Simulation summary

Task: estimate the r2SCAN result for Li4Pd3Si (R32).
Answer: ratio of absorption cross-section to particle volume for a small sphere suspended in water at wavelengths of 400 to 700 nm 24 μm²/μm³ and ratio of absorption cross-section to particle volume for a small sphere suspended in water at wavelengths of 700 to 1350 nm 6.7 μm²/μm³

Q: What does HSE06 give for potassium copper fluoride (P4/mbm)?
A: The theoretical E_gap is 4.43 eV.